First-principles data

Q: What does HSE06+D3(BJ)//r2SCAN+rVV10 give for Ir_2 supported on non-terminated Ge(100) with a p(2×2) buckled-dimer structure (lowest form found, including any reaction with the surface) (remark: the same calculation in r2SCAN+rVV10 missed its lab check; may include a change of the surface itself; an atom lies within the surface; it reacts with the surface, and a lower structure may well be missing)?
A: The Eb/n relative to isolated adatoms (positive = attractive) is 0.17 eV.

Task: estimate the r2SCAN+rVV10 result for the reaction O-H* + O-SiMe(OMe)2* → (O)2SiMe(OMe)* + MeOH (later ligand exchange; following O-H* + SiMe(OMe)3 → O-SiMe(OMe)2* + MeOH; the grafted Si is bonded to one O of the surface) on amorphous SiO2 with 4.1 OH per nm² (1.45 nm² cell) (remark: one patch of a glass that a learned potential made).
Answer: theoretical energy gap of the unreacted thin slab including surface states 6.24 eV, theoretical thin-slab Eg at the TS including surface states 5.76 eV and theoretical thin-slab band gap with surface states for the product surface after any gaseous product has desorbed 6.33 eV

Task: estimate the r2SCAN+rVV10 result for a gain peak (mostly the antisymmetric deformation of CH3 bonded to N) in the infrared difference spectrum (after less before, reacting groups only, field normal to the surface, 20 cm-1 line width) of the step Ti(NMe2)4 → Ti(NMe2)3* + NMe2* on adsorbate-free Ru(0001) (1.0 nm² cell) (remark: such values missed their lab check in r2SCAN+rVV10; the product may have lower forms).
Answer: harm. freq. 1486 cm^-1

Task: estimate the r²SCAN result for an In atom (bonded to 6 O; 3.64 Å from the defect) at interstitial H (charge +1; as a hydroxyl; nearest metals Zn at 2.5 Å, In at 2.8 Å, In at 2.9 Å, In at 2.9 Å and In at 3.0 Å) in amorphous indium gallium zinc oxide with an atomic ratio of In:Ga:Zn = 10:1:1 (remark: such values missed their lab check, which had only other elements; a learned potential made the glass).
Answer: C_Q(¹¹⁵In) -110 MHz and EFG asymmetry parameter η 0.57

Q: What does PBEsol on r2SCAN+rVV10 geometries give for a shorted capacitor of polar (Pca21) Hf0.5Zr0.5O2 (111) between Ir(111) electrodes (6 cation planes thick, ordered alloy, fcc Ir strained to fit the film, abrupt single-domain model, polarization counted from cubic fluorite, with 1/2 H added for each outermost cation at its top interface, at the bottom electrode) (remark: the same calculation in r2SCAN+rVV10 missed its lab check; includes any change in the interface's bonding)?
A: The ΔΦB for electrons (P away from electrode − P toward electrode) is -0.17 eV.

Q: What does PBEsol on HSE06 geometries give for the Fe–In complex (Fe_{Ga}–In_{Ga}) in beta-Ga2O3 [C2/m, monoclinic] (charge +1, spin 2, on the Ga site with 6 O at a mean 2.00 Å and the Ga site with 6 O at a mean 2.00 Å, about C1 symmetry, nucleus: In with 6 O at 2.06 to 2.21 Å, part of the defect, 3.12 Å from the atom with the most spin) (remark: the ground state is unsure)?
A: The ¹¹⁵In nuclear quadrupole coupling constant is 157 MHz and the spin density integrated over the atom's Voronoi cell is 0.007 electrons.

Q: What does G0W0@ωB97X-D3(BJ)//ωB97X-D3(BJ) give for gaseous CoCp(SMe2) (name: (cyclopentadienyl)(dimethyl sulfide)cobalt) (remark: not checked against measurements)?
A: The EB of occupied level 1 (numbered from the HOMO, degenerate levels grouped) is 5.9 eV, the EB of occupied level 2 (numbered from the HOMO, degenerate levels grouped) is 6.2 eV, the EB of occupied level 3 (numbered from the HOMO, degenerate levels grouped) is 6.7 eV, the EB of occupied level 4 (numbered from the HOMO, degenerate levels grouped) is 6.8 eV, the EB of occupied level 5 (numbered from the HOMO, degenerate levels grouped) is 7.7 eV and the EB of occupied level 6 (numbered from the HOMO, degenerate levels grouped) is 7.9 eV.

Q: What does DFT-LDA give for polar orthorhombic (Pca21) HfO2 with Y on 6.25% of the cation sites and Ta on 6.25% of the cation sites (clamped to the polar phase's (001) plane at +2% biaxial strain, in its own lowest orientation, one quasi-random Hf28Y2Ta2O64 cell) (remark: not checked against measurements)?
A: The energy relative to the polar orthorhombic Pca2_1 film is -11.0 meV per formula unit.

Q: What does PBEsol on r2SCAN geometries give for Zn_Ti in a-TiB2 (mean over sites) (remark: not checked against measurements; a learned potential made the glass)?
A: The formation energy of the substitutional atom, bulk Zn and Ti references is 2.69 eV.

Q: What does rev-vdW-DF2 give for Al(C2H5)3 adsorbed on the C2H5-precovered (3.9 nm⁻²), Al/Ir-terminated IrAl(110) surface (1.02 nm² cell) (remark: this method missed its lab check on clean surfaces; an adsorbed state may be short-lived; it may split as it lands; a bond is so stretched that an adsorbate may be little more than its pieces)?
A: The change in adsorption energy relative to the clean surface (positive = weaker binding) is 1.02 eV.

Q: What does ωB97M-V/SMD//B3LYP-D4 give for the second transition state in the aqueous cleavage of the Si-Si bond of Si(OH)3-Si(SiH3)2GeH3 (a cluster model of SiGe) by water (3 further explicit waters, in pure water, associative path; at this point: Si-Si breaks)?
A: The Wiberg bond index (WBI) for the Si-Si bond to the departing group is 0.22, the q_IAO(central Si) is 1.87 e and the IAO partial charge of the leaving silicon atom is -0.48 e.

Q: What does r²SCAN give for an O atom (bonded to 2 In and 2 Ga; 3.39 Å from the defect) at an O vacancy holding one H (charge +1; as H on metal; the missing O was bonded to 2 In, 1 Ga and 1 Zn; nearest metals Ga at 1.9 Å, Zn at 2.1 Å, In at 2.3 Å, In at 2.7 Å and In at 3.2 Å) in amorphous indium gallium zinc oxide with an atomic ratio of In:Ga:Zn = 3:2:1 (remark: such values missed their lab check; a learned potential made the glass)?
A: The ¹⁷O NMR quadrupolar coupling parameter C_Q is 2.77 MHz and the EFG asymmetry parameter η is 0.57.